Simulation summary

At the LDA level, trigonal Te (remark: doubtful) shows a shear modulus (Hill average) of 26.35 GPa, a Young's modulus (Hill average) of 65.25 GPa and a Poisson's ratio (Hill average) of 0.238. In experiments on it, the shear modulus is 16 GPa (trigonal), the Young's modulus is 41.3 GPa (298 K, crystallographic direction not reported) and the Poisson's ratio is 0.33 (hexagonal).
At the PBE level, NbO2 (space group C2/m, No. 12) ((001) in-plane biaxial strain of +1.5%) (remark: doubtful: the average over energy may be far from the value at the Fermi level itself, and can even change the other way) shows a density of states within about 0.4 eV of the Fermi level of 0.318 states/eV per atom.
According to PBEsol, Sc2AlN3 (space group C2/m) has a volume of 10.3 Å³/atom.
According to PBE, Al2Cu (space group I4/mmm) (at 9 GPa) has a density of states within about 0.2 eV of the Fermi level of 0.361 states/eV per atom.
At the PW91 level, MgSnH3 (space group Cmcm, No. 63) (remark: doubtful: it includes the strain energy of another functional's geometry) shows a formation energy of 0.25 eV/atom.
At the LDA level, Re3V3Pt2 (space group P-6m2, No. 187) (fixed Re3Mn3Pt2 cell) shows a calculated band gap of 0.00 eV.
According to PBEsol, Ta2Mo2Co11Ni (space group Amm2, No. 38) ((001) in-plane biaxial strain of -0.75%) has a lattice constant a of 8.077 Å, a lattice constant b of 5.041 Å, a lattice constant c of 8.812 Å, a density of 11.67 g/cm³, a mean distance to the nearest neighbour of 2.445 Å and a shortest distance from Ta to its first shell of neighbours of 2.521 Å.
According to PBEsol, In4GaP5 (space group R3m, No. 160) (remark: without LO-TO splitting) has a highest zone-center phonon frequency of 357 cm-1.
At the PBE level, Li2BiNbO6 (space group R-3, No. 148) (fixed Li2TaNbO6 cell) shows a mean electron effective mass of 0.70 m_e.
According to PET-MAD-S 1.6 (machine-learned potential), RuIrSi4 (space group R-3m, No. 166) (+1% equibiaxial strain in (0001), other strain components zero) (remark: doubtful: it relaxed to a cell whose proportions differ from the given one's by over 8%) has an energy relative to the unstrained cell of 3.297 meV/atom and a mean in-plane stress, positive in tension of 3.387 GPa.
According to PBE, Au (space group Fm-3m, No. 225) has a density of states within about 0.2 eV of the Fermi level of 0.286 states/eV per atom, a mean Fermi velocity of 13.59 10⁵ m/s, a shear modulus (Hill average) of 23.66 GPa, a Young's modulus (Hill average) of 67.23 GPa, an elastic constant C11 of 155.8 GPa and an elastic constant C12 of 133.9 GPa. In experiments on it, the shear modulus is 27 GPa (fcc), the Young's modulus is 81 GPa (fcc, 293 K), the C11 is 192.3 GPa (fcc, 300 K) and the C12 is 157 GPa (fcc).
At the PBEsol level, GaAl5P6 (space group Pm) shows a volume of 20.4 Å³/atom.
At the r²SCAN level, Ag2CuIn (space group Pmm2) shows a density of states within about 0.2 eV of the Fermi level of 0.284 states/eV per atom.
According to r²SCAN, wurtzite-derived ZnSiN2 (under an applied pressure of 15 GPa) has a mean electron effective mass of 0.37 m_e.
At the AM05 level, AgIn (space group Pm-3m, No. 221) (remark: doubtful: it includes the strain energy of another functional's geometry) shows an energy relative to the P4mm structure of 27.86 meV/atom.
At the PET-OMat-S (machine-learned potential) level, Na6CTe (space group P-6m2) (remark: without LO-TO splitting) shows a highest zone-center phonon frequency of 330 cm-1.